Calculated properties

Crystal & Symmetry & Case & Method & Remark & Formation energy [eV] \\
\hline
trigonal NaSrLaBr₆ & P3 & neutral hydrogen interstitial, 27-atom cell, chemical potentials of the pure elements & HSE06 & - & 2.36 \\
cubic ScCu₆O₈ & Fm-3m & neutral copper-site vacancy, 30-atom cell, chemical potentials of the pure elements & r²SCAN & - & 2.12 \\
trigonal ordered Hf₀.₂₅Zr₀.₇₅P & P3m1 & neutral zirconium-site vacancy (site 3 of 3), 32-atom cell, chemical potentials of the pure elements & r²SCAN & - & 4.03 \\
tetragonal MgLa₂Cu₂ & P4/mbm & neutral copper-site vacancy, 30-atom cell, chemical potentials of the pure elements & r²SCAN & - & 0.54 \\
rhombohedral Ti₃VTe₆ & R-3 & neutral tellurium-on-titanium antisite (7-fold site), 30-atom cell, chemical potentials of the pure elements & MACE-MPA-0 (machine-learned potential) & - & 2.96 \\
rhombohedral TiMo₂Si₂C₅ & R3m & neutral molybdenum-site vacancy (site 2 of 2), 40-atom cell, chemical potentials of the pure elements & PBEsol & - & 3.32 \\
trigonal In₅GaAs₃Sb₃ & P3m1 & neutral indium-site vacancy (site 5 of 5), 36-atom cell, chemical potentials of the pure elements & PBEsol & doubtful & 1.93 \\
Ti2Nb2CN3 & P4/mmm & neutral N-on-C antisite, 32-atom cell, from the pure elements & r²SCAN & - & -1.29 \\
Nb3MoCo8 & P3m1 & neutral N interstitial, 36-atom cell, from the pure elements & HSE06 & doubtful: it includes the strain energy of another functional's geometry & -0.39 \\
Sr2IrPt3Ge4 & P-4m2 & neutral Ge interstitial, 30-atom cell, from the pure elements & r²SCAN+SOC & doubtful: it includes the strain energy of another functional's geometry & 2.61 \\
FrSrF3 & Pm-3m & neutral Sr vacancy, 35-atom cell, from the pure elements & PBEsol & - & 13.30 \\
monoclinic ordered InAs₀.₅Sb₀.₅ & Pm & neutral indium-site vacancy (site 6 of 6), 24-atom cell, chemical potentials of the pure elements & TM & doubtful: it includes the strain energy of another functional's geometry & 2.73 \\
tetragonal ZrAuAl₂ & P4/mmm & neutral aluminum-on-gold antisite, 32-atom cell, chemical potentials of the pure elements & rMS-RPBEl & doubtful: it includes the strain energy of another functional's geometry & 0.17 \\
monoclinic La₆As₂SeS₃ & C2/m & neutral sulfur-site vacancy (site 1 of 2), 36-atom cell, chemical potentials of the pure elements & PBEsol & - & 5.03 \\
trigonal ordered HfSe₁.₇₅Te₀.₂₅ & P3m1 & neutral selenium-site vacancy (site 7 of 7), 36-atom cell, chemical potentials of the pure elements & rev-vdW-DF2 & - & 3.69 \\
rhombohedral Ca₂LaZn₂Ga₂ & R-3m & neutral gallium-on-zinc antisite, 28-atom cell, chemical potentials of the pure elements & PBEsol & - & -0.37 \\
tetragonal CrCuAl₂ & P4/mmm & neutral aluminum-on-chromium antisite, 32-atom cell, chemical potentials of the pure elements & PBEsol & - & 0.99 \\
monoclinic Ga₅AlSb₆ & Pm & neutral aluminum self-interstitial, 24-atom cell, chemical potentials of the pure elements & optB88-vdW & doubtful: it includes the strain energy of another functional's geometry & 1.63 \\
orthorhombic ordered In₀.₅Ga₀.₅Sb & C222 & neutral gallium-site vacancy (site 1 of 2), 36-atom cell, chemical potentials of the pure elements & MACE-MPA-0 (machine-learned potential) & - & 0.51 \\
Hf2Ti6C5 & Cm & neutral Ti-on-Hf antisite (4-fold site), 26-atom cell, from the pure elements & optPBE-vdW & doubtful: it includes the strain energy of another functional's geometry & -0.10 \\
TiTaNb2Co8 & P-4m2 & neutral Nb vacancy, 24-atom cell, from the pure elements & r²SCAN+rVV10 & doubtful: it includes the strain energy of another functional's geometry & 2.47 \\
AgTl3Te2 & P21/c & neutral Te-on-Ag antisite, 24-atom cell, from the pure elements & AM05 & doubtful: it includes the strain energy of another functional's geometry & 0.64 \\
NbSnS2Se2 & P-3m1 & neutral Se vacancy, 24-atom cell, from the pure elements & rVV10 & - & 2.07 \\
orthorhombic VRuCoPt & Pmmm & neutral platinum-on-vanadium antisite, 32-atom cell, chemical potentials of the pure elements & BEEF-vdW & doubtful: it includes the strain energy of another functional's geometry & 2.06 \\
trigonal Ga₃Al₃N₄P₂ & P3m1 & neutral gallium-on-phosphorus antisite (site 1 of 2), 36-atom cell, chemical potentials of the pure elements & SevenNet-l3i5 (machine-learned potential) & - & 1.10 \\
trigonal TaPtSe₂Te₂ & P-3m1 & neutral selenium-on-platinum antisite, 24-atom cell, chemical potentials of the pure elements & HSE06 & doubtful: it includes the strain energy of another functional's geometry & 2.52 \\
La2Pd4Ga3Al & P-4m2 & neutral Pd vacancy (site 3 of 3), 30-atom cell, from the pure elements & r²SCAN & - & 2.25 \\
CaAu7 & Fm-3m & neutral Au vacancy (next to 12 Au), 32-atom cell, Au-rich & r²SCAN & - & 0.63 \\
orthorhombic Ga₃BP₄ & Amm2 & neutral boron self-interstitial, 32-atom cell, chemical potentials of the pure elements & HSE06 & doubtful: it includes the strain energy of another functional's geometry & 1.81 \\
monoclinic Sn₈Si₇C & Cm & neutral tin self-interstitial, 48-atom cell, chemical potentials of the pure elements & r²SCAN & doubtful: it includes the strain energy of another functional's geometry & 2.71 \\
triclinic MgPb₂SnSe₄ & P-1 & neutral selenium-site vacancy (next to 1 Mg, 3 Pb and 2 Sn), 32-atom cell, chemical potentials of the pure elements & r²SCAN+rVV10+SOC & doubtful: it includes the strain energy of another functional's geometry & 2.43 \\
tetragonal CoNi₃Cu₄ & P4mm & neutral nickel-on-cobalt antisite, 32-atom cell, chemical potentials of the pure elements & r²SCAN & - & -0.05 \\